How well do first-principles methods describe RuO4 (C2/c)?

Formation energy
- calculated, DFT (r2SCAN): -0.675 eV/atom
- calculated, optB86b-vdW: -0.764 eV/atom
- calculated, r²SCAN+U: -0.442 eV/atom
- calculated, DFT (LDA): -0.992 eV/atom
- calculated, r²SCAN+rVV10: -0.685 eV/atom
- lab: -240 kJ/mol, or -0.497 eV/atom (formation enthalpy, monoclinic, 298 K)

Density
- calculated, DFT (r2SCAN): 3.5 g/cm³
- calculated, optB86b-vdW: 3.55 g/cm³
- calculated, r²SCAN+rVV10: 3.82 g/cm³
- calculated, r²SCAN+D3(BJ): 3.767 g/cm³
- calculated, HSE06+D3: 3.347 g/cm³
- calculated, r²SCAN+U: 3.51 g/cm³
- lab: 3.29 g/cm³ (monoclinic, relative density)